orthorhombic LaPdIn<sub>4</sub> (space group Cmcm, no. 63) | r2SCAN meta-GGA | resistivity times mean free path along worst axis 29.3 ×10⁻¹⁶ Ω m²
Pt3CuB (space group R-3m) | r2SCAN meta-GGA | resistivity times mean free path along worst axis 11.6 ×10⁻¹⁶ Ω m²
hexagonal LaAg<sub>5</sub> (space group P6/mmm, no. 191) | r2SCAN meta-GGA | resistivity times mean free path along worst axis 16.7 ×10⁻¹⁶ Ω m²
RhPtSn4 (space group P4/mmm) | r2SCAN meta-GGA | resistivity times mean free path along worst axis 17.5 ×10⁻¹⁶ Ω m²
ZrCuZn (space group P-6m2) | r2SCAN meta-GGA | resistivity times mean free path along worst axis 20.2 ×10⁻¹⁶ Ω m²
orthorhombic Sc<sub>4</sub>NS<sub>2</sub> (space group Cmmm, no. 65) | r2SCAN meta-GGA | resistivity times mean free path along worst axis 52.8 ×10⁻¹⁶ Ω m²
CrNb4C2S4 (space group P2/m) | r2SCAN meta-GGA | resistivity times mean free path along worst axis 36.9 ×10⁻¹⁶ Ω m²
La2Zn2In (space group Cmmm) | r2SCAN meta-GGA | resistivity times mean free path along worst axis 19.9 ×10⁻¹⁶ Ω m² | spin polarisation of current -4 %
B19 Ti<sub>2</sub>NiCu (space group Pmm2, no. 25) | r2SCAN meta-GGA | resistivity times mean free path along worst axis 49.3 ×10⁻¹⁶ Ω m²
orthorhombic LuAlSi (space group Cmcm, no. 63) | r2SCAN meta-GGA | resistivity times mean free path along worst axis 30.6 ×10⁻¹⁶ Ω m²
orthorhombic Ru<sub>3</sub>PdGa<sub>4</sub> (space group Pmmm, no. 47) | r2SCAN meta-GGA | resistivity times mean free path along worst axis 16.9 ×10⁻¹⁶ Ω m²
tetragonal Nb<sub>2</sub>W (space group I4/mmm, no. 139) | r2SCAN meta-GGA | resistivity times mean free path along worst axis 8.26 ×10⁻¹⁶ Ω m²
monoclinic Y<sub>4</sub>RhIr (space group C2/c, no. 15) | r2SCAN meta-GGA | resistivity times mean free path along worst axis 40.1 ×10⁻¹⁶ Ω m² | spin polarisation of current 4 %
monoclinic La<sub>4</sub>BiPSe<sub>2</sub> (space group P2/m, no. 10) | r2SCAN+rVV10 | resistivity times mean free path along worst axis 27.5 ×10⁻¹⁶ Ω m²
monoclinic HfIrZn<sub>11</sub> (space group C2/m, no. 12) | r2SCAN meta-GGA | resistivity times mean free path along worst axis 20.0 ×10⁻¹⁶ Ω m²
orthorhombic YMg<sub>4</sub>Cu (space group Cmmm, no. 65) | r2SCAN meta-GGA | resistivity times mean free path along worst axis 32.3 ×10⁻¹⁶ Ω m²